Within r2SCAN+SOC, the (110) face of HfMg3Sc4 (space group P4/mmm) (9.1 Å film) (remark: doubtful: it includes the strain energy of another functional's geometry) is found to have a specific surface energy of 1.22 J m⁻².

Within DFT-PBEsol, the (101) face of As2CaCo2 (space group I4/mmm) (11.0 Å film) is found to have a specific surface energy of 1.22 J m⁻².

The (110) face of CoHfMnNb (space group F-43m) (8.7 Å film) was studied in DFT-HSE06 (remark: doubtful: it includes the strain energy of another functional's geometry), where its specific surface energy equals 1.75 J m⁻².

The (010) face of LiC2HO2 (space group P-1) (4.7 Å film) was studied in DFT-r2SCAN, where its specific surface energy equals 0.33 J m⁻².

The (100) face of O4TaY (space group Pmn21) (8.9 Å film) was studied in DFT-r2SCAN, where its specific surface energy equals 1.13 J m⁻².

Within HSEsol, the (110) surface of Sc3Zn2Ga (space group P4/mmm) (7.0 Å film) (remark: doubtful: it includes the strain energy of another functional's geometry) is found to have a specific surface energy of 1.52 J m⁻².

The (10-11) face of Ag2Ca4Ga (space group R-3m) (13.1 Å film) was studied in r2SCAN+D3(BJ), where its specific surface energy equals 0.85 J m⁻².

Within DFT (LDA), the (10-10) face of AgInNi2 (space group P-3m1) (5.8 Å film) (remark: doubtful: it includes the strain energy of another functional's geometry) is found to have a specific surface energy of 1.57 J m⁻².